Formula & Method & Shortest bond from adsorbate Ru to surface Al [Å] & Shortest bond from adsorbate Ru to surface Ru [Å] & Shortest bond from adsorbate C to surface Ru [Å] & Shortest bond from adsorbate C to surface Al [Å] & Shortest bond from adsorbate O to surface Ru [Å] & Shortest bond from adsorbate Cl to surface Ru [Å] \\
\hline
RuCl(CO)$_2$ on the mixed aluminum/ruthenium-terminated RuAl (110) surface & rev-vdW-DF2 & 2.51 & 2.72 & 2.07 & 2.32 & 2.35 & 2.44 \\